At the derived from HSE06, and from the study of self-trapping (r2SCAN, with the carrier's self-interaction removed), with any spin-orbit correction level, RbKTiO₂(O₂) [Cc, monoclinic] shows a theoretical bandgap with any SOC correction, minus the depth of the hole polaron level of 2.18 eV. According to derived from HSE06, and from the study of self-trapping (r2SCAN+rVV10, with the carrier's self-interaction removed), with any spin-orbit correction, In₂TeSe₄ [I4/m, tetragonal] has a theoretical bandgap with any SOC correction, minus the depth of the hole polaron level of 1.39 eV. At the derived from HSE06, and from the study of self-trapping (r2SCAN+rVV10, with the carrier's self-interaction removed), with any spin-orbit correction level, barium hydride iodide (BaHI) [P4/nmm, tetragonal] shows a theoretical bandgap with any SOC correction, minus the depth of the hole polaron level of 0.65 eV. At the derived from HSE06, and from the study of self-trapping (r2SCAN, with the carrier's self-interaction removed), with any spin-orbit correction level, YAgF4 [Pnma] shows a theoretical bandgap with any SOC correction, minus the depth of the hole polaron level of 1.17 eV. At the derived from HSE06, and from the study of self-trapping (r2SCAN+rVV10, with the carrier's self-interaction removed), with any spin-orbit correction level, ZnV2Si21O48 [C2] shows a theoretical bandgap with any SOC correction, minus the depth of the hole polaron level of 2.03 eV. At the derived from HSE06, and from the study of self-trapping (r2SCAN, with the carrier's self-interaction removed), with any spin-orbit correction level, Bi₇SbSi₆O₂₄ [R3, rhombohedral] shows a theoretical bandgap with any SOC correction, minus the depth of the hole polaron level of 2.75 eV. At the derived from HSE06, and from the study of self-trapping (r2SCAN, with the carrier's self-interaction removed), with any spin-orbit correction level, Cs₂CuAlCl₅F [P2₁/m, monoclinic] shows a theoretical bandgap with any SOC correction, minus the depth of the hole polaron level of 2.25 eV. At the derived from HSE06, and from the study of self-trapping (r2SCAN, with the carrier's self-interaction removed), with any spin-orbit correction level, TlDy15O23(O2) [P1] (remark: 4f levels left out) shows a theoretical bandgap with any SOC correction, minus the depth of the hole polaron level of 1.44 eV.